vdW-DF-C09 predicts that tetragonal SrPtZnAl$_2$ (I4mm) has a density of states within about 0.2 eV of the Fermi energy of 0.520 states/eV per atom.

r²SCAN gives cubic Nb$_6$RuAu (Pm$\bar{3}$) a density of states within about 0.2 eV of the Fermi energy of 0.711 states/eV per atom.

GGA-PBEsol gives monoclinic WCu$_5$ (C2/m) a density of states within about 0.2 eV of the Fermi energy of 0.700 states/eV per atom.

LDA predicts that CaAu4P2 (R-3m) has a density of states within about 0.2 eV of the Fermi energy of 0.203 states/eV per atom.

HSE gives titanium(III) nitride ((111) biaxial strain, ε = -1%) a density of states within about 0.2 eV of the Fermi energy of 0.316 states/eV per atom, a mean Fermi velocity ⟨v$_F$⟩ of 9.317 10⁵ m/s, a strain energy per atom of 3.816 meV/atom and a mean in-plane stress σ$_∥$ (positive = tensile) of -6.598 GPa.

optB86b-vdW gives C54 TiSi2 (Fddd) (-1.2% uniaxial strain along [100]) a density of states within about 0.2 eV of the Fermi energy of 0.375 states/eV per atom.

r²SCAN gives MoSi2-type Zr2Pd (I4/mmm) a density of states within about 0.2 eV of the Fermi energy of 0.640 states/eV per atom, a mean Fermi velocity ⟨v$_F$⟩ of 4.510 10⁵ m/s, a Voigt–Reuss–Hill shear modulus of 51.01 GPa, a VRH Young's modulus of 135.4 GPa, a second-order elastic constant C$_{11}$ of 210.6 GPa and a second-order elastic constant C$_{12}$ of 87.55 GPa.

r²SCAN+rVV10 predicts that tetragonal HfCo$_2$Ag (P4/mmm) has a density of states within about 0.2 eV of the Fermi energy of 0.340 states/eV per atom, a mean Fermi velocity ⟨v$_F$⟩ of 3.430 10⁵ m/s, a DOS spin polarization near E$_F$ of -82.92 % and a largest local spin magnetic moment μ$_{spin}$ of 0.782 Bohr magnetons.